Simulation summary

When a Li-on-Hf substitution (Li_Hf) in monoclinic HfO₂ (net spin 0 μB at charge -1 and 1 μB at charge -2, in a metastable form at charge -2) is calculated with r²SCAN (remark: one charge is never the lowest (negative U); the carrier changes its orbital on the way; one vibration describes it poorly; from an extrapolated curve; such barriers missed their lab check, and real ones can be far lower), the classical thermal barrier for electron capture from the 1D configuration-coordinate model, starting charge state -1 is 0.01 eV and the non-radiative electron-capture barrier by Marcus theory, starting from charge state -1 is 0.02 eV.